Computed values

Compound & Space group & Functional & Remark & Energy of mixing from BiSeI and BiSeBr in the P21/m structure [meV/atom] \\
\hline
Bi4Se4I3Br & Cm & r2SCAN+D4 & doubtful: it includes the strain energy of another functional's geometry & 1.662 \\